First-principles data

[PBEsol ΔSCF on r²SCAN+rVV10 geometries] Si(110) slab with every first-layer Si singly terminated by H, O atom (in CH3O2; bonded to H and C) of reacted HCOOH (turned into CH3O2 (with H from the slab, on Si)), adsorption density 0.80 nm⁻² (remark: other products may be lower): core-level O 1s binding energy (from the vacuum level of the adsorbate-free surface, calibrated to one measured line) = 537.77 eV
[r²SCAN+rVV10] polar Pca2₁ phase of ZrO₂ with 6.25 cat.% Sn, (111) thin film, in-plane biaxial strain -2%, one Zr₃₀Sn₂O₆₄ quasirandom supercell, homogeneous ferroelectric switching along the Pbcm path in which O²⁻ penetrates the cation planes (remark: this method missed its lab check; real films switch at far lower fields): intrinsic coercive field from the path's steepest slope (forward) = 12.3 MV/cm, intrinsic coercive field from the path's steepest slope (backward) = 12.4 MV/cm
[r²SCAN+rVV10//rev-vdW-DF2] bond-breaking step CH₂CCHCHCHCHCC* → CCHCHCHCHCC* + CH₂* on the Al/Cu-terminated (101) slab of θ-CuAl₂ (remark: not checked against measurements): reaction energy (each species adsorbed separately) = 0.74 eV
[detailed balance with unit sticking on optB88-vdW//rev-vdW-DF2] AlI₃ adsorbed on η2-CuAl(001) terminated by Al and Cu (axes b < c < a) (remark: the same calculation in rev-vdW-DF2 missed its lab check on binding energies): log10 of the desorption rate constant in s⁻¹ (200 °C) = -9.8, log10 of the desorption rate constant in s⁻¹ (300 °C) = -5.1, log10 of the desorption rate constant in s⁻¹ (400 °C) = -1.9